Task: estimate the r2SCAN+rVV10 result for a Pca2_1 ZrO2 (001) slab in vacuum (6 cation layers) (polar axis ∥ c, H2O adsorbed on both sides (1 per side per 27 Å² cell), the positive side losing 1 H⁺ per cell to the negative side) (remark: not checked against measurements; sensitive to the arrangement of H).
Answer: vacuum level on the side the polarization points toward minus that on the opposite side 0.96 eV

Q: What does r2SCAN+rVV10 give for a Pca2_1 Hf0.5Zr0.5O2 (001) slab in vacuum (12 cation layers) (polar along c, Hf and Zr ordered in alternate layers, positive face with 2 adsorbed H2O minus 1 H⁺, negative face with 2 adsorbed H2O plus 1 H⁺, all per 26 Å²) (remark: not checked against measurements; sensitive to the arrangement of H)?
A: The vacuum level on the side the polarization points toward minus that on the opposite side is 0.98 eV.

Task: estimate the LDA on r2SCAN+rVV10 geometries result for a Pca2_1 HfO2 (111) slab in vacuum (5 cation layers) (in-plane lattice biaxially strained by +3%, c is the polar axis, negative face decorated with H⁺ and positive face with OH⁻, each at 1 per 48 Å²) (remark: not checked against measurements; sensitive to the arrangement of H).
Answer: vacuum level on the side the polarization points toward minus that on the opposite side 0.78 eV